{"formula": "Ru (hcp) sigma-7 (21-30)[0001] symmetric tilt boundary containing Pt", "case": "one solute atom per 0.61 nm²", "xc": "r2SCAN", "remark": "this method missed its lab check", "segregation energy from a substitutional site in bulk Ru (negative if bound) (most stable site) [eV]": -0.49}